Ba2CuGe2O7 in P-421m
functional: HSE06
calculated E_gap (HOMO-LUMO): 3.644 eV
largest on-site spin moment: 0.778 μB

NaBiTi2O6 in P4mm, Sn substituting for Bi, 1 in 4
functional: DD-r²SCANH
calculated E_gap (HOMO-LUMO): 2.115 eV
cell spin magnetic moment: 1 μB
largest on-site spin moment: 0.217 μB

Ti-Al compound Ti3Al in P63/mmc
functional: PBEsol
remark: doubtful: it includes the strain energy of another functional's geometry
formation enthalpy: -0.29 eV/atom
experiment: formation enthalpy -100.4 kJ/mol (300 K)

zirconium selenide Zr2Se in P63/mmc, S on the Se site (S_Se), 1 out of 8
functional: r2SCAN
a-axis lattice constant: 3.503 Å
c: 12.28 Å
average distance from the impurity site to the 6 nearest atoms: 2.713 Å
relative change in volume per atom: -0.857 %

Pd-Ni compound Pd7Ni5, thin (100)-oriented layer, ≈11 Å thick, Ni → Cu substitution at the outermost Ni sites
functional: PBEsol
average DOS within approximately ±0.2 eV of the Fermi level: 1.526 states/eV per atom
spin polarization near the Fermi level: -65.90 %
largest on-site spin moment: 0.862 μB

Sr2SbBr in R-3m, Te on the Sb site (Te_Sb), 1 out of 7
functional: r2SCAN
remark: doubtful
substitution energy: -0.76 eV

Sc-Ag-In compound Sc3AgIn2 in P-3m1, (10-10) surface plane, film 8.5 angstroms in thickness
functional: PBEsol
calculated bandgap: 0.00 eV

Si2GeO6 in C222
functional: MACE-MPA-0+D3(BJ) (machine-learned potential)
atomic volume: 14.6 Å^3/atom

Sn2PbMg2Se2Te3 in Immm
functional: r2SCAN
formation enthalpy: -0.67 eV/atom

ZrTiSnS6, neutral Zr-on-Sn antisite in a sheet, 36-atom cell, from the pure elements
functional: LDA
remark: doubtful: it includes the strain energy of another functional's geometry
defect formation energy: -4.27 eV

Cs2Rb2OAt2 in I4/mmm
functional: r2SCAN
formation enthalpy: -1.55 eV/atom

Nb-Au compound Nb2Au in P4/nmm, (100) surface plane, film 8.4 angstroms in thickness
functional: PBEsol
average DOS within approximately ±0.2 eV of the Fermi level: 0.803 states/eV per atom

vanadium tantalum oxide VTaO4 in P21/c, (001) surface plane, film 10.0 angstroms in thickness
functional: r²SCAN+D3(BJ)
calculated bandgap: 0.46 eV

Co-Os-Ga compound CoOs3Ga in Cm
functional: MACE-MPA-0 (machine-learned potential)
polycrystalline transverse sound velocity: 2.298 km s⁻¹
Debye temperature from elastic constants: 322.7 K

RhCo2Al4 in R-3m
functional: PBEsol
remark: without LO-TO splitting
highest-frequency Γ mode without LO–TO splitting: 380 cm-1

strontium tin selenide SrSn2Se3 in P-3m1, (10-10) surface plane, film 11.1 angstroms in thickness
functional: HSE06
remark: doubtful: it includes the strain energy of another functional's geometry
specific surface energy: 0.38 J/m^2